crystal  system  theory  remark  energy of molecular adsorption, with negative values meaning bound [eV]
amorphous SiO2 with 4.1 OH per nm²  MoF6 adsorbed on a full inhibitor layer of acetylacetone (enol) (bound by Hacac → C5H7O2* + H*; 0.7 per nm²), 1.45 nm² cell  optB88-vdW//r2SCAN+rVV10  not checked against measurements; one patch of a glass that a learned potential made; the slab has a lower form  -0.85